compound	space group	case	functional	Eu isomer shift relative to EuF3 [mm/s]	Eu quadrupole coupling constant [mm/s]	zz component of the Eu electric-field-gradient tensor in its principal axis system [×10²¹ V/m²]	EFG asymmetry (Eu)
Na-Eu-Tl compound NaEuTl2	No. 225	Eu-151 Mossbauer data	r2SCAN meta-GGA	-8.6	0.69	0.55	0.00